Crystal & Functional & Remark & 0 K thermochemical limit for the reaction [eV] \\
\hline
dissociative electron attachment to gas-phase BH₂(OH₂) giving BH(OH₂)⁻ (a weakly bound complex of fragments) + H & ωB97M-V//ωB97X-D3(BJ) & not checked against measurements; the neutral has a lower form & 0.10 \\